Formula; Space group; Method; Remark; Top optical phonon [cm-1]
AlAuLa; C2/m; HSEsol; without LO-TO splitting; 302
Ag2Cu2InSc2Sn; P-4m2; HSE06; without LO-TO splitting; 228